DFT results

optB88-vdW on rev-vdW-DF2 geometries run on bare α-Al2O3(0001) slab, ordered monolayer of the phosphonic acid C11H23O3P (R-PO(OH)2 → RPO3H* + H*, R = undec-10-enyl, H* on a surface anion) (remark: not checked against measurements; a small difference, which magnifies errors; at one density or more, protons moved, so the layer isn't quite the equation's product; at one density or more, includes a rearrangement of the surface) finished: grafting energy per additional molecule between grafting densities of 2.56 and 3.41 nm⁻² (negative = favourable) = -2.9 eV, grafting energy per additional molecule between grafting densities of 3.41 and 5.11 nm⁻² (negative = favourable) = -4.6 eV
HSE06 on r2SCAN geometries run on low-density amorphous InGaZnO4 (5.24 g/cm³), O atom (bonded to 2 Ga and 1 Zn at 1.80 to 1.91 Å), defect-free, quenched sample 2 (remark: such values missed their lab check; a learned potential made the glass) finished: ¹⁷O QCC (C_Q) = 5.67 MHz
HSE06-D3(BJ)//r2SCAN+rVV10 run on a-SiO2 with a surface OH coverage of 4.1 per nm², (ethylcyclopentadienyl)(pyrrolyl)ruthenium adsorbed on a full inhibitor layer of bis(dimethylamino)dimethylsilane (bound by SiMe2(NMe2)2 + H* → SiC4H12N* + C2H7N; 2.1 per nm²), less one molecule per cell,, 1.45 nm² cell (remark: not checked against measurements; one patch of a glass that a learned potential made; the reference layer relaxed to a lower form; the slab has a lower form) finished: energy change on adsorption of the intact molecule (negative if bound) = -1.21 eV
CCSD(T)//PBE0-D3(BJ) run on gas-phase reaction GeCl3(OEt) → GeCl3 + OEt (remark: not checked against measurements) finished: bond dissociation enthalpy, ΔH_298 = 374.1 kJ mol⁻¹